- melilite-type Be₂GeO₇Sm₂: DFT (r2SCAN) (remark: signs depend on the cell's orientation) linear electro-optic coefficient r63 -0.11 pm/V, linear electro-optic coefficient r41 -0.05 pm/V
- δ-tungsten trioxide, W self-interstitial (Wᵢ), in the growth that favours it most: r²SCAN with HSE06 band edges (remark: further charges may be stable) formation energy (EF = Eg/2) -5.11 eV
- Au₂Pt₄Si₇ in C2/m, recoil-free γ-ray resonance absorption by gold-197: DFT (r2SCAN) QS(Au) 1.51 mm/s, EFG Vzz (Au) 12.7 ×10²¹ V/m², (Vxx − Vyy)/Vzz at the Au site 0.88
- Cd3ZnSe4 in P-43m, interstitial Cd, in the growth that favours it most: r²SCAN+rVV10 with HSE06 band edges (remark: further charges may be stable) formation energy (EF = Eg/2) 0.57 eV
- Ca₃EuPt₂Si₆ in P6/mmm: DFT (r2SCAN) EFG Vzz (Eu) 0.10 ×10²¹ V/m²
- TaPtGa in F-43m, interstitial H: DD-RSH-CAM charge-state transition level (+/−) referenced to the VBM 0.79 eV, charge-state transition level (+/−) under the CBM 0.46 eV
- melt-quenched amorphous Si₀.₆₆Al₀.₁₆La₀.₀₉Mg₀.₀₉O₁.₁₇N₀.₄₁: r²SCAN+U with HSE06's shift (remark: a learned potential made the glass) calculated Tauc bandgap Eg 5.356 eV, index of refraction at 633 nm 1.727
- SrAg2IrCl8 in P2/m: hybrid DFT (HSE06) calculated VBM–CBM gap 0.29 eV